Compound; Space group; System; Method; Remark; Result
MoSnPtTe6; Cm; -; MACE-MPA-0 (machine-learned potential); -; energy of formation -0.21 eV per atom
ScPt2Sn intermetallic; Cmcm; -; HSE03; -; calculated band gap 0.00 eV
CsCuBr3; I4/mmm; -; MACE-MPA-0 (machine-learned potential); without LO-TO splitting; top optical phonon 287 cm⁻¹
MgIn2SiN4; I-42m; -; r²SCAN; -; "elastic constant C13 135.4 GPa; elastic constant C33 200.4 GPa; elastic constant C44 116.9 GPa; Poisson's ratio (Hill average) 0.291; longitudinal speed of sound in a polycrystal 6.989 km/s; transverse speed of sound in a polycrystal 3.797 km/s"
ytterbium iron germanide YbFe2Ge2; I4/mmm; spins ferromagnetic; BLYP; 4f moments left out; "density of states within about 0.4 eV of the Fermi level 0.853 states/eV per atom; spin polarisation near the Fermi level -29.78 %; largest spin moment on one atom 1.748 μB"
cadmium hafnium tin oxide Cd4Hf3SnO12; P-1; +3% uniaxial strain along [001], other dimensions held; GGA-PBEsol; -; "onset of strong absorption (10 per μm) 3.435 eV; reflectance at 589 nm 17.63 %; refractive index at 589 nm 2.447; extinction coefficient at 589 nm 0.010; refractive index at 193 nm 2.241; extinction coefficient at 193 nm 1.478"
ZnCrSi4O10; P4/ncc; -; LDA+U; -; net moment 0.25 μB per atom
niobium selenide Nb5Se4; I4/m; +3% biaxial strain in the (110) plane, other dimensions held; GGA-PBEsol; -; "density of states within about 0.2 eV of the Fermi level 0.586 states/eV per atom; energy relative to the unstrained cell 29.19 meV/atom; mean in-plane stress, positive in tension 7.745 GPa"